First-principles data

harmonic transition-state theory on rev-vdW-DF2 predicts that O abstraction from CH2C(CH2)CH2O* by the Ru(10-15) surface to give tmm* + O* (tmm: trimethylenemethane) (remark: this method missed its lab check on barriers) has a log10 of the forward rate coefficient in s⁻¹ at 200 °C of 5.6, a log10 of the forward rate coefficient in s⁻¹ at 300 °C of 6.9, a log10 of the forward rate coefficient in s⁻¹ at 400 °C of 7.8 and a log₁₀(k_−1/s⁻¹), reverse step, per site with θ = 1 for each reacting adsorbate, T = 300 °C of -3.8.
r2SCAN+rVV10 predicts that the reaction La(NMe2)* + F* + HNMe2(g) → La(NMe2)2* + HF(g) at a top La atom (originally bonded to 9 F) on LaF3(0001) (1.33 nm² supercell) (remark: not checked against measurements; a state may be metastable) has a reaction energy of ligand uptake of 1.74 eV.
B2GP-PLYP-D3(BJ)//ωB97X-D3(BJ) predicts that gaseous Ru(OMe)⁻ (quintet, anion of: methoxoruthenium) (remark: the triplet is spin-contaminated, so the true gap may differ much; a ground state's spin is unsure) has a ΔE(quintet → triplet) excluding zero-point energy of 0.28 eV.
optB88-vdW//rev-vdW-DF2 predicts that the H-transfer step from adsorbed BHOH to the Mo(111) surface, BHOH* → BOH* + H* (remark: the same calculation in rev-vdW-DF2 missed its lab check) has an energy barrier for the surface reaction from the adsorbed initial state of 0.27 eV.
LAK on r2SCAN geometries gives an In atom (bonded to 6 O; 3.71 Å from the defect) at an O vacancy (charge 0; the missing O was bonded to 1 In and 3 Ga; nearest metals Ga at 1.4 Å, Ga at 1.5 Å, Ga at 2.4 Å, In at 2.4 Å and Ga at 3.2 Å) in a-InGaZnO (In:Ga:Zn = 1:3:2) (remark: such values missed their lab check, which had only other elements; a learned potential made the glass) a ¹¹⁵In C_Q of 180 MHz.
PBEsol on rescaled r2SCAN geometries predicts that cleavage along the (111) plane of TiC in No. 225 (split across an interplanar gap of 1.25 Å, exposing carbon on one face and titanium on the opposite face) (remark: not checked against measurements; may be of another magnetic state) has a relaxed W_sep (1×1 cell, total for the two surfaces) of 10.81 J/m², a rigid W_sep (both faces together, unrelaxed) of 12.41 J/m² and a σ_max of the rigid traction–separation curve (estimated at the r²SCAN peak position) of 79.5 GPa.
r2SCAN predicts that an In atom (bonded to 4 O and 1 H; to 5 O without the defect; 2.07 Å from the defect) at an O vacancy holding one H (charge -1; as H on metal; the missing O was bonded to 3 In and 1 Ga; nearest metals In at 1.8 Å, In at 2.4 Å, Ga at 2.6 Å, In at 3.5 Å and In at 3.6 Å) in amorphous In-Ga-Zn oxide (In:Ga:Zn = 2:1:1) (remark: not checked against measurements; a learned potential made the glass; it may ionize in a larger cell; metals trap two of the electrons, and in HSE06 such forms are almost never as stable as charge +1; includes a lasting rearrangement of the glass; without the cell's charged background, about 0.2 eV higher per unit of positive charge; with the core hole its sign may differ) has an initial-state In 1s core-level binding energy shift relative to the In average in the defect-free film of -0.18 eV and an initial-state In 1s core-level shift (CLS) from the same atom's binding energy in the pristine structure of 0.02 eV.
rev-vdW-DF2 gives C in No. 194 (graphitic phase, under uniaxial tensile stress along [10-10]) a tensile Cauchy stress σ at a strain of 1% of 9.99 GPa, a tensile Cauchy stress σ at a strain of 2.5% of 24.1 GPa, a tensile Cauchy stress σ at a strain of 5% of 45.5 GPa, a tensile Cauchy stress σ at a strain of 7.5% of 63.3 GPa, a tensile Cauchy stress σ at a strain of 10% of 78.4 GPa and a tensile Cauchy stress σ at a strain of 12.5% of 89.5 GPa.
scalar-relativistic r2SCAN predicts that the V–Ni pair (neutral atoms, isolated) (most stable electronic state found within the spin-unrestricted approach) has a twice the total spin projection (2S_z) at 1.3 Å of 3, a twice the total spin projection (2S_z) at 1.4 Å of 3, a twice the total spin projection (2S_z) at 1.5 Å of 3 and a twice the total spin projection (2S_z) at 1.6 Å of 3.
r2SCAN gives a Zn atom (bonded to 4 O; 3.61 Å from the defect) at an O vacancy holding one H (charge -1; as H on metal; the missing O was bonded to 2 In and 1 Ga; nearest metals Ga at 1.7 Å, In at 1.9 Å, Ga at 3.3 Å, Zn at 3.6 Å and In at 3.7 Å) in low-density amorphous InGaZnO4 (4.75 g/cm³) (remark: such values missed their lab check; a learned potential made the glass; it may ionize in a larger cell; metals trap two of the electrons, and in HSE06 such forms are almost never as stable as charge +1) an electric quadrupole interaction constant C_Q(⁶⁷Zn) of 29.0 MHz and an EFG asymmetry parameter η of 0.55.
r2SCAN+rVV10 gives bis(ethylcyclopentadienyl)ruthenium adsorbed on a full inhibitor layer of bis(dimethylamino)dimethylsilane (bound by SiMe2(NMe2)2 → SiC4H12N* + C2H6N*; 1.1 per nm²), less one molecule per cell, on bare TiN(100) (1.78 nm² cell) (remark: not checked against measurements) an energy of molecular adsorption, with negative values meaning bound of -1.13 eV.
CCSD(T)//ωB97X-D3(BJ) gives the gas-phase dissociative ionization e⁻ + iPrOH → iPr⁺ + OH + 2 e⁻ (parent molecule: isopropanol) a thermochemical onset at 0 K of 11.44 eV.
transition-state theory on ωB97M-V//r2SCAN+rVV10 predicts that the reaction O-H* + SiH3Me → O-SiH2Me* + H2 (SiH3Me = methylsilane) on amorphous HfO2 with 6.7 OH/nm² (in-plane cell area 1.19 nm², pressure of the gas 10 Pa) (remark: not checked against measurements; one patch of a glass that a learned potential made; other bonds change too) has a log10 of the rate coefficient for desorption of the gaseous product in s⁻¹ at 250 °C of 12.9.
harmonic transition-state theory on RPBE//rev-vdW-DF2 predicts that the dissociation of adsorbed COOH into adsorbed CO2 and H on the Al/Co-terminated CoAl(110) surface has a log10 of the forward rate coefficient in s⁻¹ at 200 °C of 4.4, a log10 of the forward rate coefficient in s⁻¹ at 300 °C of 5.9, a log10 of the forward rate coefficient in s⁻¹ at 400 °C of 7.1 and a log₁₀(k_−1/s⁻¹), reverse step, per site with θ = 1 for each reacting adsorbate, T = 300 °C of 1.5.
HSE06 on r2SCAN geometries predicts that the undissociated screw dislocation in BAs in No. 216 (Burgers vector 1/2⟨110⟩, line along ⟨110⟩, core structure: glide set, reconstructed with a double period, dipole array with cores 17 Å apart) (remark: the same calculation in r2SCAN missed its lab check; the lowest core is split in two, so its energy depends on the cell) has a core energy relative to the lowest-energy core structure in r2SCAN of 0.096 eV/Å.
transition-state theory on ωB97M-V//r2SCAN+rVV10 gives the reaction C2H3O2* + H* → AcOH at a full inhibitor layer of acetic acid (bound by AcOH + NH2* → C2H3O2* + NH3; 4.3 per nm²) on amorphous Si3N4 with 4.3 NH2 and 4.3 NH per 100 Å² of surface (surface cell area 1.16 nm²) (remark: r2SCAN+rVV10 missed its lab check on layers' densities and losses; a higher saddle may lie on the way; its edge-sharing tetrahedra may be unusually reactive; one patch of a glass that a learned potential made; the loss may only thin the layer; the saddle may be that of another motion; the slab has a lower form) a log10 of the net rate per site in s⁻¹ at 150 °C, for this reaction in the absence of competing ones of -31.4, a log10 of the net rate per site in s⁻¹ at 250 °C, for this reaction in the absence of competing ones of -21.9, a log10 of the net rate per site in s⁻¹ at 350 °C, for this reaction in the absence of competing ones of -15.5 and a log10 of the net rate per site in s⁻¹ at 450 °C, for this reaction in the absence of competing ones of -10.9.